Simulation summary

vanadium aluminum carbide MAX phase, Cu-on-vanadium substitution, 1 in 16; hybrid DFT (HSE06); density of states within about 0.4 eV of the Fermi energy 0.385 states/eV per atom
Ga2Rh18La3Si10 in C2, far pair; SOGGA; density of states within about 0.4 eV of the Fermi energy 0.392 states/eV per atom
Ga2Ca2Sr in I4/mmm; DFT (PBEsol); density of states within about 0.4 eV of the Fermi energy 0.857 states/eV per atom
BiCu4Au8 in C2/m; hybrid DFT (HSE06); density of states within about 0.4 eV of the Fermi energy 0.285 states/eV per atom